Simulation summary

compound, case, functional, remark, result
adsorbate-free W (110) facet, "surface W atom (bonded to 10 W, and to 2 C and Mo of the adsorbate; level with the adsorbate-free surface's top heavy atom) beside the adsorbed product of the step Mo(CO)6 → Mo(CO)5* + CO*, coverage 0.88 per nm²", r²SCAN ΔSCF on r²SCAN+rVV10 geometries, "its lab check passed, but had no case like this; the product may have lower forms", "W 4f7/2 binding energy (referenced to the Fermi level, calibrated to one measured line) 31.03 eV; XPS chemical shift of W 4f7/2 from the substrate component -0.36 eV; ΔBE_initial(W 4f7/2) vs. substrate peak -0.30 eV; relaxation contribution to the W 4f7/2 chemical shift with respect to the substrate peak -0.06 eV"
W(110)/m-HfO₂(010)/W(110) MIM structure with 5.6 added oxygen atoms per nm², "W atom (bonded to 1 N at 1.97 Å, 1 O at 2.09 Å and 8 W at 2.75 to 3.29 Å; bonded to the added N; in the electrode's outer plane) at interstitial N (1.7 Å into the monoclinic HfO2(010) from the electrode's outer plane) in a stack", LAK ΔSCF on r²SCAN geometries, atoms' shifts narrowly missed their lab check; one small model of the interface; atoms move off their sites, "W 4f7/2 binding energy relative to the Fermi level, calibrated to one measured line 31.44 eV; W 4f XPS peak shift on the binding-energy scale, measured from the mean position inside the defect-free electrode 0.28 eV"
clean NiAl(110) surface, "W atom (bonded to 5 Cl, and to Ni of the surface) of intact adsorbed WCl5, coverage 1.08 per nm²", RPBE ΔSCF on r²SCAN+rVV10 geometries, "its lab check passed, but had no case like this; its calibration, in a metal, may not carry over; about the mean of a spin-split line; less sure for a transition metal in a compound", "W 4f7/2 binding energy (referenced to the Fermi level, calibrated to one measured line) 31.87 eV"
W(110)/a-SiO₂/W(110) stack with 1.8 extra O atoms per nm², W atom (bonded to 1 O at 2.34 Å and 10 W at 2.65 to 3.18 Å; in the electrode's outer plane) in a stack, r²SCAN ΔSCF, "atoms' shifts narrowly missed their lab check; one small model of the interface; the stack has a lower, rebuilt form", "W 4f7/2 binding energy relative to the Fermi level, calibrated to one measured line 31.01 eV; XPS binding-energy shift of W 4f referenced to the average line in the electrode's interior -0.10 eV"
clean α-Al₂O₃(0001) slab, "W atom (bonded to 4 N, and to 2 O of the surface) of intact adsorbed W(NtBu)2(NMe2)2, coverage 0.73 per nm²", PBEsol ΔSCF on r²SCAN+rVV10 geometries, "its lab check passed, but had no case like this; its calibration, in a metal, may not carry over; less sure, as electrons probably drifted into a level that the hole pulls down; less sure for a transition metal in a compound", W 4f7/2 core-electron binding energy (CEBE) from the adsorbate-free substrate's vacuum level on a scale anchored to one measured line 39.45 eV
hydroxyl-covered monoclinic HfO₂(1̄11) with OH densities of 2.3 nm⁻² (terminal) and 2.3 nm⁻² (bridging), "W atom (bonded to 6 C) of intact adsorbed W(CO)6, coverage 0.76 per nm²", PBEsol ΔSCF on r²SCAN+rVV10 geometries, "its lab check passed, but had no case like this; its calibration, in a metal, may not carry over; a bond of the surface opens; less sure for a transition metal in a compound", W 4f7/2 core-electron binding energy (CEBE) from the adsorbate-free substrate's vacuum level on a scale anchored to one measured line 36.42 eV
"bare (010) surface of NiSi (space group Pnma, b < a and b < c)", "W atom (bonded to 6 C) of intact adsorbed W(CO)6, coverage 0.89 per nm²", RPBE ΔSCF on r²SCAN+rVV10 geometries, "its lab check passed, but had no case like this; the thin slab distorts; the surface is metastable, as it has a lower form; its calibration, in a metal, may not carry over; a bond of the surface opens; less sure for a transition metal in a compound", "W 4f7/2 binding energy (referenced to the Fermi level, calibrated to one measured line) 31.23 eV"
orthorhombic Hf0.5Zr0.5O2 between W(001) electrodes with 6.0 more O per nm², W atom (bonded to 1 O at 2.09 Å and 10 W at 2.73 to 3.23 Å; bonded to the added O; 3.1 Å into the electrode from the electrode's outer plane that the polarization points towards) at interstitial O (3.0 Å into the electrode from the electrode's outer plane that the polarization points towards) in a stack, PBEsol ΔSCF on r²SCAN geometries, "atoms' shifts narrowly missed their lab check; one small model of the interface; the stack has a lower, rebuilt form", "W 4f7/2 binding energy relative to the Fermi level, calibrated to one measured line 31.34 eV; W 4f XPS peak shift on the binding-energy scale, measured from the mean position inside the defect-free electrode 0.29 eV; initial-state part of ΔEB(W 4f) w.r.t. the mean EB of interior electrode sites with the defect absent 0.38 eV; final-state contribution to the W 4f core-level shift relative to the mean line inside the electrode without the defect -0.09 eV"
clean RuAl(110) surface, "W atom (in C4O4W; bonded to 4 C, and to 2 Ru and Al of the surface) of reacted W(CO)6 (split into C4O4W (on Al and Ru) and 2 × CO (on Ru)), coverage 1.00 per nm²", RPBE ΔSCF on r²SCAN+rVV10 geometries, "its lab check passed, but had no case like this; its calibration, in a metal, may not carry over; other products may be lower; less sure for a transition metal in a compound", "W 4f7/2 binding energy (referenced to the Fermi level, calibrated to one measured line) 30.89 eV"
β-Si₃N₄ (0001) facet functionalized with NH₂ at 6.0/nm² and NH at 6.0/nm², "W atom (in Cl4W; bonded to 4 Cl, and to N of the surface) of the adsorbed product of the step N-H* + WCl5 → N-WCl4* + HCl, coverage 0.67 per nm²", HSE06 ΔSCF on r²SCAN+rVV10 geometries, "its lab check passed, but had no case like this; its calibration, in a metal, may not carry over; the product may have lower forms; about the mean of a spin-split line; less sure for a transition metal in a compound", W 4f7/2 core-electron binding energy (CEBE) from the adsorbate-free substrate's vacuum level on a scale anchored to one measured line 37.83 eV
α-cristobalite SiO2(101) with 4.9 single silanols per nm², "W atom (bonded to O and 4 F, and to O of the surface) of intact adsorbed WOF4, coverage 0.61 per nm²", r²SCAN ΔSCF on r²SCAN+rVV10 geometries, "its lab check passed, but had no case like this; its calibration, in a metal, may not carry over; less sure, as electrons probably drifted into a level that the hole pulls down; functionals disagree widely; less sure for a transition metal in a compound", W 4f7/2 core-electron binding energy (CEBE) from the adsorbate-free substrate's vacuum level on a scale anchored to one measured line 43.41 eV
"bare, unpassivated amorphous InGaZnO₄", "W atom (bonded to 6 C, and to Ga of the surface) of intact adsorbed W(CO)6, coverage 0.86 per nm²", r²SCAN ΔSCF on r²SCAN+rVV10 geometries, "its lab check passed, but had no case like this; one small patch, and a learned potential made the glass; its calibration, in a metal, may not carry over; a bond of the surface opens; less sure for a transition metal in a compound", W 4f7/2 core-electron binding energy (CEBE) from the adsorbate-free substrate's vacuum level on a scale anchored to one measured line 37.98 eV
Ru(0001)-(2×2) with 0.25 ML of O in hcp sites, "W atom (in Cl3OW; bonded to O and 3 Cl, and to O and Ru of the surface) of reacted WOCl4 (split into Cl3OW (on O and Ru) and Cl (on Ru)), coverage 0.99 per nm²", r²SCAN ΔSCF on r²SCAN+rVV10 geometries, "its lab check passed, but had no case like this; its calibration, in a metal, may not carry over; other products may be lower; less sure for a transition metal in a compound", "W 4f7/2 binding energy (referenced to the Fermi level, calibrated to one measured line) 32.77 eV"
bare C54-TiSi2(001), "W atom (bonded to 6 F, and to 2 Si and Ti of the surface) of intact adsorbed WF6, coverage 0.64 per nm²", RPBE ΔSCF on r²SCAN+rVV10 geometries, "its lab check passed, but had no case like this; the thin slab distorts; the surface is metastable, as it has a lower form; its calibration, in a metal, may not carry over; at best metastable, as a reacted form is lower; less sure for a transition metal in a compound", "W 4f7/2 binding energy (referenced to the Fermi level, calibrated to one measured line) 33.21 eV"
amorphous Al2O3 between W(110) electrodes with 6.2 more O per nm², W atom (bonded to 13 W at 2.71 to 3.23 Å and 1 Al at 2.73 Å; bonded to the added Al; 2.2 Å into the electrode from the electrode's outer plane) at Al on W's site (in the electrode's outer plane) in a stack, LAK ΔSCF on r²SCAN geometries, "atoms' shifts narrowly missed their lab check; one small model of the interface; the stack has a lower, rebuilt form; includes a wider rearrangement of the stack", "W 4f7/2 binding energy relative to the Fermi level, calibrated to one measured line 31.07 eV; W 4f XPS peak shift on the binding-energy scale, measured from the mean position inside the defect-free electrode -0.13 eV"
bare Rh(111), "W atom (in Cl5W; bonded to 5 Cl, and to 3 Rh of the surface) of reacted WCl6 (split into Cl5W (on Rh) and Cl (on Rh)), coverage 1.01 per nm²", PBEsol ΔSCF on r²SCAN+rVV10 geometries, "its lab check passed, but had no case like this; its calibration, in a metal, may not carry over; other products may be lower; less sure for a transition metal in a compound", "W 4f7/2 binding energy (referenced to the Fermi level, calibrated to one measured line) 32.33 eV"